Computed values

When a (100)-oriented surface of Pd₅Te₂ (palladium telluride) [C2/m, no. 12] (12.4 Å film) is calculated with DFT (r2SCAN) (remark: doubtful: the cells may differ in a second way, such as a distortion that only some of them made, so their differences needn't come from the stated change), the work function is 4.82 eV.
We ran hybrid DFT (HSE06) on Sc substituting for Zr (site 1 of 2) in a sheet of Zr4SnSe10 (6.25% Sc) (remark: doubtful: the k-mesh, or the interpolation on it, may be too coarse) and found that its work function is 6.21 eV.
We ran DFT (PBEsol) on a (001)-oriented surface of Ir-Rh compound Ir₅Rh₄ [I4/mmm, no. 139] (5.7 Å film) and found that its work function is 5.28 eV.
When the (100) surface of Ta2Al3 [Fdd2] (6.8 Å film) is calculated with r2SCAN+SOC, the work function is 4.21 eV.
We ran DFT (PBEsol) on a (110)-oriented film of Sc-Zr-Pt-Pd compound ScZrPtPd (about 9 Å thick, with Cu for the outermost Pd) and found that its work function is 3.57 eV.
We ran DFT (r2SCAN) on a (112̄0)-oriented surface of Ba-Sr-Pt compound Ba₃SrPt₃ [R3̄, no. 148] (9.3 Å film) and found that its work function is 2.34 eV.
We ran BLYP on a (001)-oriented surface of Sr-Ca compound Sr₈Ca [I4/mmm, no. 139] (5.9 Å film) and found that its work function is 0.57 eV.
We ran DFT (r2SCAN) on a (110)-oriented film of V-Mo-Pd compound V₂MoPd (about 11 Å thick, with Zn for the outermost Pd) and found that its work function is 4.74 eV.
We ran DFT (r2SCAN) on a (100)-oriented surface of MgMo₂Si₂ (magnesium molybdenum silicide) [P4/mbm, no. 127] (9.9 Å film) and found that its work function is 4.28 eV.
When a (110)-oriented surface of CrFeSi (chromium iron silicide) [F4̄3m, no. 216] (9.4 Å film) is calculated with DFT-LDA, the work function is 4.89 eV.
We ran DFT-LDA on a (101)-oriented surface of Y-Ag-In compound Y₃Ag₂In [P4/mmm, no. 123] (6.8 Å film) and found that its work function is 3.72 eV.
When a (001)-oriented surface of La-Rh-In compound LaRhIn₂ [Cmcm, no. 63] (11.9 Å film) is calculated with optB88-vdW, the work function is 4.08 eV.
When the (11-20) surface of ScPdSi [P-6m2] (6.3 Å film) is calculated with hybrid DFT (HSE06) (remark: doubtful: the cells may differ in a second way, such as a distortion that only some of them made, so their differences needn't come from the stated change), the work function is 4.13 eV.
We ran DFT (PBEsol) on the (100) surface of Hf2TaMoSi2 [Pmn21] (3.5 Å film) and found that its work function is 3.90 eV.
We ran DFT (PBEsol) on a (110)-oriented surface of Sc-Ti-Ir compound ScTi₄Ir₅ [P4/mmm, no. 123] (4.2 Å film) and found that its work function is 4.29 eV.
When the (001) surface of TbB12 [Fm-3m] (7.4 Å film) is calculated with DFT (PBEsol), the work function is 5.17 eV. Measurements on TbB12 (phase not stated) find a work function of 4.5 eV (compact sample, effective value at 1900 K, thermionic emission).
We ran DFT (r2SCAN) on a (100)-oriented surface of Co-Pd compound Co₆Pd [I4/mmm, no. 139] (5.1 Å film) (remark: doubtful: the cells may differ in a second way, such as a distortion that only some of them made, so their differences needn't come from the stated change) and found that its work function is 4.51 eV.
When a (001)-oriented film of ZrTiSi (zirconium titanium silicide) (about 7 Å thick (on the ordered crystal's own axes), with V for the outermost Zr) is calculated with DFT (r2SCAN) (remark: doubtful), the work function is 3.94 eV.
We ran r2SCAN+SOC on the ScGeTe (100) surface [P4/nmm, no. 129] (9.6 Å film) and found that its work function is 4.54 eV.
We ran DFT (r2SCAN) on a (101̄0)-oriented surface of V-Mo-Cr compound V₃Mo₂Cr₄ [P3̄m1, no. 164] (3.6 Å film) and found that its work function is 4.09 eV.
We ran DFT (PBEsol) on a (112̄0)-oriented surface of Au-Pd-In-Sn compound AuPd₂InSn₂ [P3̄m1, no. 164] (6.8 Å film) and found that its work function is 4.47 eV.
We ran hybrid DFT (HSE06) on a (112̄0)-oriented surface of Ir-Pt compound Ir₃Pt [R3̄m, no. 166] (4.1 Å film) and found that its work function is 4.68 eV.
We ran BLYP on a (110)-oriented surface of Pd₃Se (palladium selenide) [Cmcm, no. 63] (9.1 Å film) and found that its work function is 4.59 eV.
When a (112̄0)-oriented surface of Au₅In₂Sb₂ (gold indium antimonide) [P3̄m1, no. 164] (4.1 Å film) is calculated with hybrid DFT (HSE06), the work function is 4.74 eV.
We ran DFT (PBEsol) on a Ge atom occupying a Bi lattice site (11-fold site) in a sheet of Cu-Bi compound CuBi (1 in 16) (remark: doubtful) and found that its work function is 3.83 eV.
We ran DFT (PBEsol) on a (112̄0)-oriented surface of Ni-Ag-Cu compound NiAgCu₃ [R3m, no. 160] (3.9 Å film) and found that its work function is 4.49 eV.
When a (111)-oriented surface of Nb-Rh compound NbRh₃ [Pm3̄m, no. 221] (11.1 Å film) is calculated with mBEEF, the work function is 4.94 eV.
We ran DFT (PBEsol) on a (010)-oriented surface of V-Pd-Cu compound VPd₆Cu₅ [Cmmm, no. 65] (11.7 Å film) and found that its work function is 4.79 eV.
We ran DFT (PBEsol) on a (010)-oriented surface of PdSnS (palladium tin sulfide) [Pca2₁, no. 29] (6.1 Å film) and found that its work function is 3.94 eV.
When a (001)-oriented surface of Pd₂Ge₃ (palladium germanide) [Pnma, no. 62] (6.3 Å film) is calculated with r2SCAN+SOC, the work function is 4.49 eV.
When the (100) surface of TlSbO4 [Cmmm] (6.9 Å film) is calculated with DFT (r2SCAN), the work function is 7.48 eV.
We ran SG4 on a (100)-oriented surface of Nb-W-Mo compound NbW₄Mo [C2/m, no. 12] (7.8 Å film) and found that its work function is 4.31 eV.